Calculated properties

Crystal & Symmetry & System & Theory & Remark & Surface energy [J/m2] \\
\hline
Nb3Se4 & P63/m & (0001) surface, 6.9 Å film & vdW-DF-C09 & doubtful: it includes the strain energy of another functional's geometry & 1.3 \\
Pt3PdNi4 intermetallic & P4mm & (110) facet, thickness t = 9.5 Å & r2SCAN & - & 2.1 \\